Relaxed structures from a DFT study of CH3CH(CH3)OH adsorbed on Mo(110) precovered with 10.7 CO per nm²

They can include metastable forms and reference structures, such as a clean host or a free molecule. Learned potentials proposed many of the starting structures, and made any amorphous part.

A slab (C15H8Mo64O13), relaxed in rev-vdW-DF2 with the first 32 atoms held:
100
Lattice="10.9074 0 0 -3.6358 10.2836 0 0 0 27.5" pbc="T T F"
Mo 0 0 6
Mo 2.727 0 6
Mo 5.454 0 6
Mo 8.181 0 6
Mo -0.909 2.571 6
Mo 1.818 2.571 6
Mo 4.545 2.571 6
Mo 7.272 2.571 6
Mo -1.818 5.142 6
Mo 0.909 5.142 6
Mo 3.636 5.142 6
Mo 6.363 5.142 6
Mo -2.727 7.713 6
Mo 0 7.713 6
Mo 2.727 7.713 6
Mo 5.454 7.713 6
Mo 0.909 1.285 8.226
Mo 3.636 1.285 8.226
Mo 6.363 1.285 8.226
Mo 9.089 1.285 8.226
Mo 0 3.856 8.226
Mo 2.727 3.856 8.226
Mo 5.454 3.856 8.226
Mo 8.181 3.856 8.226
Mo -0.909 6.427 8.226
Mo 1.818 6.427 8.226
Mo 4.545 6.427 8.226
Mo 7.272 6.427 8.226
Mo -1.818 8.998 8.226
Mo 0.909 8.998 8.226
Mo 3.636 8.998 8.226
Mo 6.363 8.998 8.226
Mo 4.545 2.589 10.428
Mo 7.273 2.574 10.398
Mo 9.996 2.555 10.418
Mo 6.394 5.136 10.433
Mo 2.706 0.019 10.459
Mo 5.432 0.002 10.474
Mo 1.823 2.579 10.459
Mo -1.804 5.14 10.463
Mo 0.913 5.144 10.468
Mo 3.648 5.172 10.454
Mo -2.722 7.733 10.456
Mo 0.029 7.721 10.473
Mo 2.734 7.726 10.458
Mo 5.474 7.703 10.477
Mo 4.537 10.247 10.486
Mo 7.242 10.27 10.463
Mo 5.422 3.806 12.629
Mo 4.536 6.403 12.607
Mo -1.858 8.985 12.588
Mo 0.918 9.005 12.622
Mo 3.687 8.975 12.62
Mo 3.564 1.23 12.713
Mo 6.296 1.231 12.669
Mo 0.843 1.304 12.682
Mo 9.054 1.28 12.665
Mo 2.703 3.805 12.723
Mo 8.221 3.839 12.654
Mo 0.03 3.894 12.718
Mo -0.927 6.434 12.701
Mo 7.24 6.393 12.665
Mo 1.85 6.467 12.785
Mo 6.354 9.002 12.803
C 2.47 0.232 14.152
C 5.356 0.498 14.333
C 8.056 1.571 14.412
C 2.933 5.748 14.387
C 6.24 6.383 14.409
C -1.8 7.093 14.407
C 1.083 7.408 14.429
C -0.043 1.74 14.459
C 2.646 2.995 14.593
C 8.153 4.358 14.629
C 0.061 4.639 14.62
C 5.443 3.473 14.651
O 6.553 9.119 15.011
H 3.951 9.183 14.969
H 7.477 9.337 15.272
O -1.448 10.113 15.251
O 5.161 0.266 15.472
O 3.234 5.646 15.519
O 5.954 6.329 15.541
O -2.027 7.327 15.533
O 0.886 7.729 15.536
O 7.798 1.652 15.553
O -0.206 1.842 15.614
O 2.586 2.759 15.727
O 5.429 3.343 15.795
O 8.16 4.513 15.774
O 0.132 4.852 15.757
C 4.31 8.857 15.976
H 4.238 7.769 16.053
C 5.702 9.384 16.224
H 9.312 0.191 16.314
H 3.609 9.319 16.685
H 6.464 7.711 17.4
C 6.394 8.804 17.441
H 7.404 9.227 17.553
H 5.819 9.092 18.334

A slab (C15H8Mo64O13), relaxed in rev-vdW-DF2 with the first 32 atoms held:
100
Lattice="10.9074 0 0 -3.6358 10.2836 0 0 0 27.5" pbc="T T F"
Mo 0 0 6
Mo 2.727 0 6
Mo 5.454 0 6
Mo 8.181 0 6
Mo -0.909 2.571 6
Mo 1.818 2.571 6
Mo 4.545 2.571 6
Mo 7.272 2.571 6
Mo -1.818 5.142 6
Mo 0.909 5.142 6
Mo 3.636 5.142 6
Mo 6.363 5.142 6
Mo -2.727 7.713 6
Mo 0 7.713 6
Mo 2.727 7.713 6
Mo 5.454 7.713 6
Mo 0.909 1.285 8.226
Mo 3.636 1.285 8.226
Mo 6.363 1.285 8.226
Mo 9.089 1.285 8.226
Mo 0 3.856 8.226
Mo 2.727 3.856 8.226
Mo 5.454 3.856 8.226
Mo 8.181 3.856 8.226
Mo -0.909 6.427 8.226
Mo 1.818 6.427 8.226
Mo 4.545 6.427 8.226
Mo 7.272 6.427 8.226
Mo -1.818 8.998 8.226
Mo 0.909 8.998 8.226
Mo 3.636 8.998 8.226
Mo 6.363 8.998 8.226
Mo 5.442 0.008 10.418
Mo 7.26 2.579 10.418
Mo 9.078 5.15 10.419
Mo -0.012 7.72 10.418
Mo 8.18 0 10.487
Mo -0.91 2.572 10.487
Mo 1.838 2.557 10.455
Mo 4.548 2.569 10.458
Mo 0.908 5.142 10.488
Mo 3.656 5.129 10.457
Mo 6.366 5.14 10.458
Mo -2.723 7.711 10.458
Mo 2.727 7.713 10.487
Mo 5.474 7.699 10.458
Mo -3.616 10.27 10.457
Mo -0.904 10.281 10.457
Mo 9.063 1.306 12.622
Mo -0.027 3.876 12.627
Mo 1.791 6.448 12.625
Mo 3.61 9.018 12.625
Mo 0.921 1.28 12.678
Mo 3.656 1.273 12.711
Mo 6.365 1.285 12.661
Mo 5.473 3.844 12.71
Mo 2.733 3.851 12.683
Mo 8.184 3.857 12.662
Mo -0.905 6.427 12.663
Mo 4.552 6.423 12.685
Mo 7.292 6.415 12.71
Mo -1.798 8.986 12.711
Mo 0.913 8.999 12.661
Mo 6.37 8.994 12.685
C -0.062 1.94 14.314
C 1.79 4.537 14.331
C 3.601 7.098 14.335
C 5.416 9.664 14.336
C 2.964 1.768 14.56
C 4.78 4.33 14.562
C 6.609 6.907 14.565
C -2.483 9.481 14.564
C 6.165 1.443 14.693
C 7.932 4.037 14.692
C -1.113 6.603 14.696
C 0.705 9.167 14.69
O -0.469 2.181 15.389
O 1.438 4.813 15.418
O 3.229 7.361 15.418
O 5.046 9.925 15.42
O 2.769 1.906 15.699
O 4.587 4.464 15.701
O 6.417 7.044 15.703
O -2.674 9.623 15.702
O 6.098 1.498 15.844
O 7.825 4.1 15.837
O -1.182 6.678 15.844
O 0.634 9.225 15.841
O -0.528 4.198 17.721
H 0.356 4.6 17.671
H 0.644 1.722 17.765
H 9 1.917 17.767
C 0.678 2.305 18.696
C 9.058 2.49 18.705
H 1.621 2.874 18.715
H 8.216 3.196 18.732
C -0.528 3.234 18.789
H 0.693 1.606 19.546
H 8.957 1.792 19.547
H -0.484 3.78 19.755

A slab (C15H8Mo64O13), relaxed in rev-vdW-DF2 with the first 32 atoms held:
100
Lattice="10.9074 0 0 -3.6358 10.2836 0 0 0 27.5" pbc="T T F"
Mo 0 0 6
Mo 2.727 0 6
Mo 5.454 0 6
Mo 8.181 0 6
Mo -0.909 2.571 6
Mo 1.818 2.571 6
Mo 4.545 2.571 6
Mo 7.272 2.571 6
Mo -1.818 5.142 6
Mo 0.909 5.142 6
Mo 3.636 5.142 6
Mo 6.363 5.142 6
Mo -2.727 7.713 6
Mo 0 7.713 6
Mo 2.727 7.713 6
Mo 5.454 7.713 6
Mo 0.909 1.285 8.226
Mo 3.636 1.285 8.226
Mo 6.363 1.285 8.226
Mo 9.089 1.285 8.226
Mo 0 3.856 8.226
Mo 2.727 3.856 8.226
Mo 5.454 3.856 8.226
Mo 8.181 3.856 8.226
Mo -0.909 6.427 8.226
Mo 1.818 6.427 8.226
Mo 4.545 6.427 8.226
Mo 7.272 6.427 8.226
Mo -1.818 8.998 8.226
Mo 0.909 8.998 8.226
Mo 3.636 8.998 8.226
Mo 6.363 8.998 8.226
Mo 5.442 0.008 10.418
Mo 7.26 2.579 10.417
Mo 9.078 5.15 10.418
Mo -0.011 7.721 10.418
Mo 8.181 0 10.487
Mo -0.909 2.571 10.487
Mo 1.838 2.557 10.457
Mo 4.548 2.569 10.458
Mo 0.909 5.142 10.488
Mo 3.656 5.128 10.458
Mo 6.366 5.14 10.458
Mo -2.723 7.71 10.458
Mo 2.727 7.713 10.488
Mo 5.473 7.699 10.457
Mo -3.616 10.269 10.456
Mo -0.905 10.281 10.458
Mo 9.064 1.304 12.625
Mo -0.026 3.875 12.624
Mo 1.792 6.446 12.626
Mo 3.61 9.017 12.625
Mo 0.918 1.278 12.68
Mo 3.655 1.272 12.712
Mo 6.364 1.284 12.659
Mo 5.473 3.843 12.712
Mo 2.734 3.852 12.685
Mo 8.183 3.855 12.659
Mo -0.906 6.426 12.661
Mo 4.552 6.422 12.685
Mo 7.291 6.414 12.712
Mo -1.798 8.985 12.714
Mo 0.911 8.996 12.661
Mo 6.372 8.993 12.682
C -0.032 1.966 14.323
C 1.784 4.526 14.339
C 3.602 7.097 14.338
C 5.41 9.669 14.324
C 2.968 1.755 14.567
C 4.79 4.323 14.57
C 6.607 6.906 14.567
C -2.491 9.477 14.565
C 6.145 1.422 14.686
C 7.956 4.021 14.687
C -1.115 6.571 14.694
C 0.699 9.144 14.691
O -0.397 2.242 15.406
O 1.412 4.787 15.421
O 3.232 7.363 15.42
O 5.031 9.93 15.406
O 2.775 1.888 15.706
O 4.599 4.456 15.709
O 6.416 7.046 15.705
O -2.688 9.617 15.702
O 6.069 1.462 15.838
O 7.879 4.082 15.836
O -1.188 6.62 15.844
O 0.628 9.196 15.842
H 8.607 1.774 17.113
C 8.676 1.75 18.218
H 6.26 10.239 18.205
H -0.182 2.437 18.258
H 9.511 3.743 18.33
H 4.516 9.92 18.325
H 6.721 1.64 18.442
C 8.956 0.314 18.652
C 9.748 2.725 18.669
O 7.432 2.222 18.762
H 9.039 0.258 19.747
H 9.816 2.731 19.767

A slab (C15H8Mo64O13), relaxed in rev-vdW-DF2 with the first 32 atoms held:
100
Lattice="10.9074 0 0 -3.6358 10.2836 0 0 0 27.5" pbc="T T F"
Mo 0 0 6
Mo 2.727 0 6
Mo 5.454 0 6
Mo 8.181 0 6
Mo -0.909 2.571 6
Mo 1.818 2.571 6
Mo 4.545 2.571 6
Mo 7.272 2.571 6
Mo -1.818 5.142 6
Mo 0.909 5.142 6
Mo 3.636 5.142 6
Mo 6.363 5.142 6
Mo -2.727 7.713 6
Mo 0 7.713 6
Mo 2.727 7.713 6
Mo 5.454 7.713 6
Mo 0.909 1.285 8.226
Mo 3.636 1.285 8.226
Mo 6.363 1.285 8.226
Mo 9.089 1.285 8.226
Mo 0 3.856 8.226
Mo 2.727 3.856 8.226
Mo 5.454 3.856 8.226
Mo 8.181 3.856 8.226
Mo -0.909 6.427 8.226
Mo 1.818 6.427 8.226
Mo 4.545 6.427 8.226
Mo 7.272 6.427 8.226
Mo -1.818 8.998 8.226
Mo 0.909 8.998 8.226
Mo 3.636 8.998 8.226
Mo 6.363 8.998 8.226
Mo 5.443 0.008 10.418
Mo 7.26 2.579 10.418
Mo 9.078 5.15 10.418
Mo -0.011 7.72 10.417
Mo 8.18 0 10.488
Mo -0.909 2.571 10.487
Mo 1.838 2.557 10.458
Mo 4.548 2.569 10.458
Mo 0.909 5.142 10.488
Mo 3.656 5.128 10.458
Mo 6.366 5.14 10.458
Mo -2.723 7.71 10.458
Mo 2.727 7.713 10.487
Mo 5.474 7.699 10.458
Mo -3.616 10.27 10.457
Mo -0.905 10.281 10.457
Mo 9.064 1.304 12.625
Mo -0.027 3.876 12.625
Mo 1.791 6.446 12.625
Mo 3.61 9.017 12.625
Mo 0.918 1.281 12.685
Mo 3.655 1.271 12.711
Mo 6.366 1.284 12.661
Mo 5.474 3.843 12.711
Mo 2.734 3.852 12.685
Mo 8.183 3.855 12.66
Mo -0.906 6.426 12.662
Mo 4.552 6.422 12.685
Mo 7.291 6.414 12.711
Mo -1.796 8.984 12.706
Mo 0.912 8.997 12.659
Mo 6.369 8.993 12.684
C -0.035 1.957 14.334
C 1.782 4.526 14.336
C 3.605 7.093 14.34
C 5.415 9.669 14.334
C 2.969 1.764 14.561
C 4.79 4.327 14.566
C 6.609 6.897 14.568
C -2.499 9.463 14.556
C 6.144 1.442 14.69
C 7.978 4.003 14.692
C -1.119 6.584 14.695
C 0.735 9.132 14.698
O -0.406 2.222 15.416
O 1.412 4.784 15.42
O 3.239 7.353 15.425
O 5.049 9.933 15.418
O 2.781 1.913 15.7
O 4.598 4.46 15.705
O 6.42 7.035 15.707
O -2.713 9.592 15.69
O 6.066 1.497 15.841
O 7.908 4.054 15.843
O -1.194 6.638 15.845
O 0.688 9.174 15.848
H 0.032 0.723 17.78
H 2.878 0.946 18.006
O 2.647 0.027 18.226
H -2.997 8.573 18.3
H 0.878 2.045 18.631
C 0.472 1.027 18.74
C 1.558 0.044 19.165
C -2.582 8.899 19.265
H -0.327 1.066 19.495
H -1.762 8.22 19.536
H 7.539 8.82 20.029
H 1.953 0.357 20.154

A slab (C15H8Mo64O13), relaxed in rev-vdW-DF2 with the first 32 atoms held:
100
Lattice="10.9074 0 0 -3.6358 10.2836 0 0 0 27.5" pbc="T T F"
Mo 0 0 6
Mo 2.727 0 6
Mo 5.454 0 6
Mo 8.181 0 6
Mo -0.909 2.571 6
Mo 1.818 2.571 6
Mo 4.545 2.571 6
Mo 7.272 2.571 6
Mo -1.818 5.142 6
Mo 0.909 5.142 6
Mo 3.636 5.142 6
Mo 6.363 5.142 6
Mo -2.727 7.713 6
Mo 0 7.713 6
Mo 2.727 7.713 6
Mo 5.454 7.713 6
Mo 0.909 1.285 8.226
Mo 3.636 1.285 8.226
Mo 6.363 1.285 8.226
Mo 9.089 1.285 8.226
Mo 0 3.856 8.226
Mo 2.727 3.856 8.226
Mo 5.454 3.856 8.226
Mo 8.181 3.856 8.226
Mo -0.909 6.427 8.226
Mo 1.818 6.427 8.226
Mo 4.545 6.427 8.226
Mo 7.272 6.427 8.226
Mo -1.818 8.998 8.226
Mo 0.909 8.998 8.226
Mo 3.636 8.998 8.226
Mo 6.363 8.998 8.226
Mo 4.549 2.596 10.421
Mo 7.28 2.571 10.416
Mo 9.989 2.554 10.421
Mo 6.387 5.135 10.436
Mo -2.718 7.729 10.444
Mo 2.714 7.689 10.398
Mo 2.701 0.024 10.452
Mo 5.447 0.003 10.475
Mo 1.82 2.582 10.451
Mo -1.804 5.144 10.454
Mo 0.909 5.134 10.472
Mo 3.648 5.166 10.468
Mo 0.018 7.728 10.462
Mo 5.462 7.706 10.494
Mo 4.553 10.266 10.481
Mo 7.244 10.257 10.489
Mo 8.19 3.83 12.643
Mo 4.566 6.422 12.621
Mo -1.843 8.969 12.637
Mo 0.936 8.977 12.575
Mo 3.712 9.025 12.639
Mo 3.551 1.219 12.698
Mo 6.233 1.235 12.678
Mo 0.841 1.316 12.668
Mo 9.073 1.309 12.678
Mo 2.72 3.825 12.713
Mo 5.43 3.82 12.658
Mo 0.029 3.908 12.73
Mo -0.928 6.417 12.683
Mo 7.243 6.396 12.668
Mo 1.871 6.485 12.781
Mo 6.4 8.967 12.841
C 7.949 -0.001 14.053
C 2.511 0.19 14.06
C 5.312 0.587 14.402
C 3.008 5.942 14.407
C 1.027 7.428 14.395
C 6.387 6.162 14.48
C -1.773 6.741 14.501
C 0.248 1.705 14.557
C 3.1 3.108 14.576
C 5.944 3.328 14.571
C 8.7 3.706 14.615
C 0.446 4.575 14.609
O 8.386 0.876 14.814
O -1.493 9.668 14.928
O 6.726 8.99 15.082
H -3.219 9.189 15.188
O 5.145 0.313 15.527
O 3.342 5.856 15.527
O 0.818 7.774 15.493
O 6.164 6.051 15.617
O -1.939 6.834 15.65
O 0.107 1.785 15.707
O 3.163 2.869 15.71
O 6.059 3.147 15.709
O 0.581 4.772 15.745
O 8.823 3.678 15.763
H 4.181 8.606 15.766
H 9.626 0.068 16.478
C 6.141 9.268 16.461
C 4.82 8.557 16.658
H 4.95 7.507 16.936
H -2.774 9.413 17.333
H 7.379 7.792 17.464
C 7.187 8.873 17.484
H 4.279 9.069 17.468
H 6.808 9.143 18.48
